Calculated properties

monoclinic GeSiO4 (001) (space group P21/c, no. 14), film 7.1 angstroms in thickness
functional: HSEsol
valence band maximum below the vacuum level: 8.5 eV

hexagonal lanthanum oxide (10-11), film 11.8 angstroms in thickness
functional: r2SCAN meta-GGA
valence band maximum below the vacuum level: 2.1 eV